Calculations on the La–Cu complex (La_Hf–Cu_i) in m-HfO2 (charge -2, atom: O with 1 Cu at 2.00 Å, 2 Hf at 2.07 to 2.13 Å, 1 La at 2.43 Å and 1 O at 2.59 Å, 2.0 Å from the defect) with r²SCAN yield a Bader charge of O (ground state) of -1.26 e and a change in the Bader charge of O (from the perfect crystal) of 0.04 e.